Calculated properties

crystal, case, theory, remark, stable charge state across the a-In2O3 band gap [e]
an O vacancy with added 2 H near the interface of amorphous HfO2 on amorphous In2O3, 6.5 Å into the amorphous In2O3 from interface 1, TASK, one site in one model; shallow levels aren't counted; the passivant doesn't stay bonded at the defect; a nearby site is lower; a lower state of another sort isn't counted; includes a wider rearrangement of the stack, 4